Calculations on a neutral Nb-on-Ta antisite in NbTaN (space group P3m1) (27-atom cell, from the pure elements) with RPBE (remark: doubtful: it includes the strain energy of another functional's geometry) yield a defect formation energy of 0.00 eV.
With SevenNet-0 (machine-learned potential), we obtain for a neutral Ga-on-Al antisite (site 3 of 5) in Al$_{5}$GaN$_{6}$ (space group Cm) (36-atom cell, from the pure elements) a defect formation energy of 1.82 eV.
Calculations on neutral H in an interstitial position in TaZrSi$_{2}$ (space group R-3m) (28-atom cell, from the pure elements) with GGA-PBE yield a defect formation energy of 0.52 eV.
Calculations on a neutral Sb vacancy in LaYSb$_{2}$Te$_{2}$ (space group P4mm) (24-atom cell, from the pure elements) with PET-OMAD-S (machine-learned potential) yield a defect formation energy of 0.90 eV.
Calculations on a neutral Ti vacancy in TiO2 (space group P3121) (27-atom cell, O-rich) with GGA-PBEsol (remark: doubtful: it includes the strain energy of another functional's geometry) yield a defect formation energy of 5.15 eV.
Calculations on a neutral Bi-on-Na antisite in Bi$_{3}$AgNa$_{2}$S$_{6}$ (space group P-1) (24-atom cell, from the pure elements) with GGA-PBE (remark: doubtful) yield a defect formation energy of 3.00 eV.
Calculations on a neutral native Zn interstitial in ordered Mg$_{0.25}$Zn$_{0.75}$Te (space group I-42m) (32-atom cell, from the pure elements) with MACE-MPA-0+D3(BJ) (machine-learned potential) yield a defect formation energy of 1.56 eV.
Calculations on a neutral In-on-Sc antisite in ordered Sc$_{0.75}$In$_{0.25}$N (space group Pm-3m) (32-atom cell, from the pure elements) with r²SCAN yield a defect formation energy of 4.57 eV.
Calculations on a neutral Ga vacancy in GaAl3N4 (space group P-42m) (under -3% of biaxial strain in the (001) plane, 32-atom cell, from the pure elements) with GGA-PBEsol yield a defect formation energy of 7.61 eV.
With SevenNet-0 (machine-learned potential), we obtain for neutral H in an interstitial position in α-WSi$_{2}$ (27-atom cell, W-rich) a defect formation energy of 1.25 eV.
With GGA-PBEsol, we obtain for a neutral Al vacancy (site 2 of 4) in CdZnAl4O8 (space group Cm) (28-atom cell, from the pure elements) a defect formation energy of 10.75 eV.
Calculations on a neutral Zr-on-Si antisite (site 1 of 2) in ZrHfSi$_{2}$O$_{8}$ (space group I-4m2) (36-atom cell, from the pure elements) with GGA-PBE yield a defect formation energy of 1.35 eV.
With r²SCAN, we obtain for a neutral As interstitial in Ga2AsSb (space group P3m1) (36-atom cell, from the pure elements) a defect formation energy of 2.44 eV.
Calculations on a neutral Ge vacancy (site 2 of 2) in SnGe2Te3 (space group Cm) (24-atom cell, from the pure elements) with PET-MAD-S 1.6 (machine-learned potential) yield a defect formation energy of -0.07 eV.
Calculations on a neutral Li-on-Hg antisite in HgLiNa (space group P-6m2) (36-atom cell, from the pure elements) with PET-OMat-S (machine-learned potential) yield a defect formation energy of 0.64 eV.
With GGA-PBE, we obtain for a neutral N vacancy (site 1 of 3) in HfTi4C2N3 (space group Cm) (30-atom cell, from the pure elements) a defect formation energy of 2.59 eV.
With GGA-PBEsol, we obtain for a neutral native B interstitial in ReTi$_{2}$B$_{2}$ (space group P4/mbm) (30-atom cell, from the pure elements) a defect formation energy of 2.46 eV.
Calculations on a neutral Zr vacancy in ZrSrAs$_{2}$ (space group R-3m) (28-atom cell, from the pure elements) with LDA (remark: doubtful: it includes the strain energy of another functional's geometry) yield a defect formation energy of 6.05 eV.
Calculations on a neutral As-on-Ge antisite (site 2 of 2) in Ge$_{3}$As$_{4}$ (space group P31c) (28-atom cell, Ge-rich) with MS2 (remark: doubtful: it includes the strain energy of another functional's geometry) yield a defect formation energy of 0.31 eV.
With SevenNet-l3i5 (machine-learned potential), we obtain for a neutral Zn vacancy (site 3 of 3) in 6H-ZnS (36-atom cell, Zn-rich) a defect formation energy of 3.88 eV.
Calculations on a neutral W vacancy (site 2 of 3) in MoW$_{3}$S$_{6}$Se$_{2}$ (space group P3m1) (36-atom cell, from the pure elements) with PET-MAD-S 1.6 (machine-learned potential) (remark: doubtful: it includes the strain energy of another functional's geometry) yield a defect formation energy of 4.57 eV.
Calculations on a neutral O vacancy (site 1 of 3) in Al$_{2}$O$_{3}$ (space group R3m) (35-atom cell, Al-rich) with PET-OMat-S (machine-learned potential) yield a defect formation energy of 0.79 eV.
Calculations on a neutral Ta-on-Y antisite in TaYO$_{4}$ (space group P2$_{1}$) (24-atom cell, from the pure elements) with GGA-PBE yield a defect formation energy of 4.57 eV.
Calculations on a neutral Hf vacancy in ordered Hf$_{0.5}$Zr$_{0.5}$C (space group R-3m) (under +1% of biaxial strain in the (0001) plane ({111} on the underlying cubic axes), 32-atom cell, from the pure elements) with GGA-PBEsol (remark: doubtful: it includes the strain energy of another functional's geometry) yield a defect formation energy of 9.97 eV.
Calculations on a neutral B vacancy in B$_{2}$Te$_{5}$ (space group I4/m) (28-atom cell, Te-rich) with RPBE (remark: doubtful: it includes the strain energy of another functional's geometry) yield a defect formation energy of 1.19 eV.
Calculations on a neutral Te vacancy in InTe (space group P6$_{3}$/mmc) (32-atom cell, Te-rich) with PBE+D3(BJ) (remark: doubtful) yield a defect formation energy of 2.12 eV.
Calculations on a neutral Ti vacancy in ordered Hf$_{0.5}$Ti$_{0.5}$Si$_{2}$ (space group Amm2) (30-atom cell, from the pure elements) with GGA-PBEsol yield a defect formation energy of 2.84 eV.
With PBE+D3(BJ), we obtain for a neutral S-on-Se antisite (site 2 of 2) in Sn4S5Se3 (space group Cm) (24-atom cell, from the pure elements) a defect formation energy of -0.24 eV.
With GGA-PBEsol, we obtain for a neutral In vacancy (site 1 of 4) in GaIn$_{2}$N$_{3}$ (space group P3m1) (36-atom cell, from the pure elements) a defect formation energy of 6.22 eV.
Calculations on a neutral La vacancy in rock-salt LaSe (space group Fm-3m) (32-atom cell, La-rich) with GGA-PBE yield a defect formation energy of 1.88 eV.
Calculations on a neutral Ta vacancy in MnV$_{3}$Ta$_{2}$ (space group R-3m) (24-atom cell, from the pure elements) with GGA-PBEsol yield a defect formation energy of 5.99 eV.
Calculations on a neutral Zn vacancy (site 2 of 3) in ordered Cd$_{0.25}$Zn$_{0.75}$S (space group P3m1) (32-atom cell, from the pure elements) with GGA-PBE (remark: doubtful: it includes the strain energy of another functional's geometry) yield a defect formation energy of 3.77 eV.